| Crystal | Case | Functional | Remark | Increase in s-electron count within the atomic sphere relative to the same atom without the defect |
|---|---|---|---|---|
| amorphous multicomponent oxide with In, Ga and Zn cations in a mole ratio of 5:1:3 | In atom (with a share of the trapped electrons; neighbours O at 2.15, 2.16, 2.35 and 2.35 Å; nearest metal Zn at 2.96 Å; 1.63 Å from the defect) at an O vacancy with one H 3.8 Å away (charge -1; as H on metal; the missing O was bonded to 1 Ga and 2 Zn; the metals nearest to the vacant site are In at 1.6 Å, In at 1.8 Å, Zn at 1.9 Å, Zn at 3.5 Å and In at 3.6 Å) | r2SCAN | a learned potential made the glass; it may ionize in a larger cell; metals trap two of the electrons, and in HSE06 such forms are almost never as stable as charge +1 | 0.15 |
| amorphous multicomponent oxide with In, Ga and Zn cations in a mole ratio of 3:2:1 | Ga atom (with a share of the trapped electrons; neighbours O at 1.86, 1.87 and 1.89 Å; nearest metal In at 2.53 Å; 1.68 Å from the defect) at an O vacancy holding one H (charge -1; as H on metal; the missing O was bonded to 2 In and 1 Ga; nearest metals Ga at 1.7 Å, In at 1.8 Å, In at 2.2 Å, Ga at 3.1 Å and Ga at 3.4 Å) | r2SCAN | a learned potential made the glass; it may ionize in a larger cell; metals trap two of the electrons, and in HSE06 such forms are almost never as stable as charge +1 | 0.11 |